Simulation summary

r²SCAN run on Sc2TiSi in P4/nmm, tetragonal (remark: the magnetic order is undecided) finished: net magnetic moment μ = 0.00 μB per atom
HSE run on Cs4MnFe3O8 in C2, monoclinic finished: computed electronic band gap = 2.86 eV
r²SCAN run on ScIn3O3 in P1, triclinic finished: theoretical density = 6.21 g/cc, E_hull (compound itself excluded from the hull) = 51 meV/atom, cohesive energy (E_coh) = 4.81 eV/atom, density of states at the Fermi energy = 0.13 per eV per atom
r²SCAN run on Sc3GeSe2 in Immm, (001) surface finished: workfunction = 2.94 eV
r2SCAN+U+rVV10 run on BiCoGaO6 in P312, trigonal finished: ΔHf = -1.26 eV/atom
HSE run on chalcopyrite magnesium germanium arsenide finished: computed electronic band gap = 1.51 eV
HSE run on K3Mn5Al2TiO16 in P-1, triclinic finished: computed electronic band gap = 1.78 eV
r²SCAN run on Ta6Mo12Ga5AlB24 in Pmm2, orthorhombic finished: shear modulus μ = 186 GPa, Young's modulus E = 456 GPa
r2SCAN+rVV10 run on Ge3Se4 in P3, trigonal finished: ΔHf = -0.26 eV/atom
r2SCAN+rVV10 run on Ag3ZrNbS5 in P3m1, trigonal finished: volume = 19.6 Å3/atom
r2SCAN+rVV10 run on Sr(CF4)6(PF6)2 in R-3, rhombohedral finished: lattice energy (E_latt) = 152.2 kJ/mol
r²SCAN run on Co6Pt2C in Fm-3m, cubic finished: volume = 11.2 Å3/atom
r²SCAN run on Ta7Si in Cmcm, orthorhombic finished: volume = 17.6 Å3/atom
r2SCAN+rVV10 run on HfCr4 in P4/nmm, tetragonal finished: ΔHf = 0.07 eV/atom
diffusion Monte Carlo on cohesion (with LDA's fixed nodes) run on calcite-type aluminum orthoborate finished: cohesive energy E_coh from diffusion quantum Monte Carlo = 6.61 eV/atom
r²SCAN run on β-Ga2O3 in C2/m, (100) surface finished: ionization potential = 7.31 eV
r²SCAN run on Ni3SiH in Pm-3m finished: volume = 8.8 Å3/atom
r²SCAN run on Zn3MnVN4 in P1, triclinic finished: volume = 12.3 Å3/atom
r²SCAN run on ScGaO in P-3 finished: volume = 14.1 Å3/atom
r2SCAN+U run on LiCrO2 in Fd-3m finished: net magnetic moment μ = 0.00 μB per atom
HSE run on zinc silicate phase II finished: computed electronic band gap = 4.69 eV; vs measured: Zn2SiO4 (willemite, R-3): band gap = 5.4 eV
r2SCAN+rVV10 run on BiMnRhSe4 in P21/m finished: ΔHf = -0.49 eV/atom
r2SCAN+rVV10 run on LiAgAl2Te4 in Pm, monoclinic finished: computed electronic band gap = 1.12 eV
revTPSS run on YScSi in I4/mmm, tetragonal finished: theoretical density = 3.98 g/cc, density of states at the Fermi energy = 1.24 per eV per atom